Simulation summary

intermetallic SrLaPt2Zn2 (space group No. 164) by r²SCAN (remark: without LO-TO splitting) → highest Γ-point phonon frequency 188 cm^-1
intermetallic Mg2CdSc6In3 (space group No. 12), -1.2% biaxial strain parallel to (100) by r²SCAN (remark: without LO-TO splitting) → highest Γ-point phonon frequency 287 cm^-1